Computed values

crystal	symmetry	system	functional	remark	isotropic component of the boron-11 hyperfine interaction [MHz]	¹¹B anisotropic hyperfine constant b (A∥ = a + 2b) [MHz]	CQ(¹¹B) [MHz]	spin density integrated over the atom's Voronoi cell [electrons]
BN	F-43m	Mg_B–Mg_B, charge 0, spin 1, about C2v symmetry, nucleus: B with 4 N at 1.50 to 1.63 Å, 3.44 Å from the atom with the most spin, mean of 2 alike	PBEsol on HSE06 geometries	probably depends on the cell's size; a mean over unlike nuclei or directions	-2.96	0.34	-0.65	0.002